{"compound": "adsorbate-free W(100)", "system": "one impact of a neutral 15 eV He atom, 0° off-normal, 0 K slab, initial line of flight 1.19 Å from W in the top layer and 1.11 Å from W at z = 1.5 Å, depth z positive into the slab from the outermost host atom", "method": "r2SCAN molecular dynamics", "remark": "one trajectory, not a mean", "depth of the projectile (at 0.5 fs) [Å]": -3.27, "depth of the projectile (at 2.9 fs) [Å]": -2.62, "depth of the projectile (at 5.3 fs) [Å]": -1.97, "depth of the projectile (at 7.8 fs) [Å]": -1.32, "depth of the projectile (at 10.4 fs) [Å]": -0.68, "depth of the projectile (at 13.5 fs) [Å]": -0.11}